DFT results

Calculations on NNaO3 (P4332, No. 212) with r2SCAN+rVV10 yield a net moment of 0.00 μB/atom. With r2SCAN+rVV10, we obtain for In3S4Zn (P3m1, No. 156) a net moment of 0.00 μB/atom. With r²SCAN, we obtain for BaRh8Ga6Bi2 (P4/mmm) a net moment of 0.00 μB/atom. With r²SCAN, we obtain for CrHg8P15 (P3m1, No. 156) a net moment of 0.00 μB/atom. With r²SCAN, we obtain for MnO4U (Cmmm, No. 65) a net moment of 0.83 μB/atom. Calculations on Y4InTe3 (Pm-3m) with r²SCAN yield a net moment of 0.00 μB/atom. Calculations on CsIn2SbTe2 (P-4m2, No. 115) with r2SCAN+rVV10 yield a net moment of 0.00 μB/atom. With GGA-PBEsol, we obtain for CdGa3GeY2 (P-3m1, No. 164) a net moment of 0.00 μB/atom. With r²SCAN, we obtain for BiO9V3 (P21, No. 4) a net moment of 0.00 μB/atom. Calculations on Cl2Se8Zn9 (P42/nmc, No. 137) with r2SCAN+rVV10 yield a net moment of 0.00 μB/atom. With HSE, we obtain for Ag2CuO4P (P1, No. 1) a net moment of 0.00 μB/atom. Calculations on Ag3CuGe8Na20Se28 (P2, No. 3) with HSEsol yield a net moment of 0.00 μB/atom.